Computed values

Within optB86b-vdW, Cd5SeTe4 (R-3m) is found to have a N(E) within ~0.2 eV of EF of 0.400 states/eV per atom.
tungsten silicide (WSi) (P4/nmm) was studied in vdW-DF3-opt2, where its N(E) within ~0.2 eV of EF equals 0.249 states/eV per atom and its avg. Fermi velocity vF equals 4.631 10⁵ m/s.
Within WC, MgScPt intermetallic (I4mm) is found to have a N(E) within ~0.2 eV of EF of 0.351 states/eV per atom and an avg. Fermi velocity vF of 5.035 10⁵ m/s.
zirconium nickel silicide (ZrNiSi2) (P4/nmm) was studied in r2SCAN, where its N(E) within ~0.2 eV of EF equals 0.593 states/eV per atom.
Within HSE06, PtAl intermetallic (C2/m) is found to have a N(E) within ~0.2 eV of EF of 0.155 states/eV per atom and an avg. Fermi velocity vF of 8.938 10⁵ m/s.
Within LDA, TiOs2Ge (Fm-3m) is found to have a N(E) within ~0.2 eV of EF of 0.059 states/eV per atom.
Within r²SCAN+SOC, scandium hafnium nitride (Sc2HfN) (Immm) (+2.4% biaxial strain in the (001) plane) is found to have a N(E) within ~0.2 eV of EF of 0.725 states/eV per atom and an avg. Fermi velocity vF of 2.714 10⁵ m/s.
Within r2SCAN, CaAg4P2 (Cmmm) (+0.8% biaxial strain in the (001) plane) is found to have a N(E) within ~0.2 eV of EF of 0.246 states/eV per atom, a strain energy Es of 0.934 meV/atom and an average in-plane stress (tensile positive) of 0.984 GPa.
Within PBEsol, MAX-phase Nb2GaC (+2.4% biaxial strain in the (10-10) plane) is found to have a N(E) within ~0.2 eV of EF of 0.453 states/eV per atom, a strain energy Es of 17.83 meV/atom and an average in-plane stress (tensile positive) of 8.074 GPa.
Within PBEsol, calcium rhodium tin germanide (CaRh3SnGe) (P-6m2) (remark: doubtful) is found to have a N(E) within ~0.2 eV of EF of 0.348 states/eV per atom.
Within LDA, Ni5Al intermetallic (Cmmm) (-1.5% uniaxial strain along [001]) is found to have a N(E) within ~0.2 eV of EF of 1.190 states/eV per atom, a degree of spin polarisation around EF of -42.86 % and a largest local magnetic moment (spin contribution) of 0.262 μ_B.
Ti4WIr3 (I4/mmm) was studied in HISS, where its N(E) within ~0.2 eV of EF equals 0.407 states/eV per atom.
AuCu5Al2 intermetallic (I4/mmm) was studied in PBEsol+D3(BJ), where its N(E) within ~0.2 eV of EF equals 0.304 states/eV per atom.
Within vdW-DF3-opt1, CaPdTe (P-6m2) is found to have a N(E) within ~0.2 eV of EF of 0.212 states/eV per atom and an avg. Fermi velocity vF of 4.084 10⁵ m/s.
D022 NbPd3 (I4/mmm) (+1.8% shear strain between [110] and [001]) was studied in optB86b-vdW, where its N(E) within ~0.2 eV of EF equals 0.487 states/eV per atom, its avg. Fermi velocity vF equals 4.486 10⁵ m/s, its strain energy Es equals 1.792 meV/atom and its shear component of the stress tensor equals 2.095 GPa.
LaCu2Ga3 intermetallic (P6/mmm) (+1.6% biaxial strain in the (10-10) plane) was studied in r²SCAN+SOC, where its N(E) within ~0.2 eV of EF equals 0.281 states/eV per atom, its strain energy Es equals 4.833 meV/atom and its average in-plane stress (tensile positive) equals 2.758 GPa.
La2AlSi2 (Immm) (on the lattice of Y2AlSi2) was studied in AM05, where its N(E) within ~0.2 eV of EF equals 0.809 states/eV per atom.
titanium silver nickel boride (Ti2Ag4Ni2B) (I4/mmm) was studied in HISS, where its N(E) within ~0.2 eV of EF equals 0.321 states/eV per atom, its degree of spin polarisation around EF equals 20.28 % and its largest local magnetic moment (spin contribution) equals 1.686 μ_B.
TiAuSi2 (P4/mmm) (on the lattice of TiAuAl2) was studied in r²SCAN+SOC, where its N(E) within ~0.2 eV of EF equals 0.523 states/eV per atom and its avg. Fermi velocity vF equals 4.657 10⁵ m/s.
RhAlCu6 intermetallic (P4/mmm) was studied in WC (remark: doubtful), where its N(E) within ~0.2 eV of EF equals 0.280 states/eV per atom.
Cu5Al intermetallic (P-62m) was studied in PBEsol, where its N(E) within ~0.2 eV of EF equals 0.291 states/eV per atom, its unscreened plasma energy averaged over polarisation directions equals 7.905 eV, its ab-plane unscreened plasma frequency equals 7.482 eV, its c-axis Drude plasma frequency equals 8.690 eV, its bulk resistivity × MFP, directional mean equals 8.072 10⁻¹⁶ Ω m² and its ρ0λ within the basal plane equals 8.888 10⁻¹⁶ Ω m².
Within BEEF-vdW, AlCu intermetallic (Cm) is found to have a N(E) within ~0.2 eV of EF of 0.233 states/eV per atom.
Within LDA (VWN), SrSn2 intermetallic (P-3m1) is found to have a N(E) within ~0.2 eV of EF of 0.113 states/eV per atom.
hafnium aluminum tin carbide (Hf4AlSnC2) (P-6m2) was studied in r2SCAN, where its N(E) within ~0.2 eV of EF equals 0.290 states/eV per atom.
nickel copper antimonide (NiCuSb2) (P-3m1) (-2% biaxial strain in the (11-20) plane) was studied in SCAN+rVV10, where its N(E) within ~0.2 eV of EF equals 0.347 states/eV per atom, its avg. Fermi velocity vF equals 7.866 10⁵ m/s, its strain energy Es equals 10.24 meV/atom and its average in-plane stress (tensile positive) equals -4.172 GPa.
platinum niobium selenide (PtNbSe4) (P2/m) (on the lattice of ZrNbSe4) was studied in rVV10, where its N(E) within ~0.2 eV of EF equals 0.599 states/eV per atom.
tantalum zirconium vanadium nitride (Ta2ZrVN4) (P4mm) was studied in PBEsol (remark: not the ground state; doubtful), where its N(E) within ~0.2 eV of EF equals 0.584 states/eV per atom, its Hill-averaged shear modulus GH equals 127.7 GPa, its modulus of elasticity (Hill average) equals 337.6 GPa, its elastic modulus C11 equals 504.9 GPa, its elastic modulus C12 equals 268.1 GPa and its elastic modulus C13 equals 204.9 GPa.
Within LDA, hafnium titanium boride (HfTiB4) (Immm) is found to have a N(E) within ~0.2 eV of EF of 0.130 states/eV per atom.
Within SCAN+rVV10, indium nitride (In2N) (R-3m) (on the lattice of Sc2N) is found to have a N(E) within ~0.2 eV of EF of 0.252 states/eV per atom.
Within optB86b-vdW, tungsten arsenide (WAs2) (C2/m) (+1% biaxial strain in the (001) plane) is found to have a N(E) within ~0.2 eV of EF of 0.417 states/eV per atom.
lanthanum palladium silicide (LaPdSi) (P-6m2) (-1.2% uniaxial strain along [1-100]) was studied in PBEsol, where its N(E) within ~0.2 eV of EF equals 0.786 states/eV per atom, its avg. Fermi velocity vF equals 3.642 10⁵ m/s, its strain energy Es equals 0.776 meV/atom and its uniaxial normal stress (compression negative) equals -0.959 GPa.
Within PBEsol, RaCd2Sb2 (P-3m1) (at 2 GPa) is found to have a N(E) within ~0.2 eV of EF of 0.032 states/eV per atom.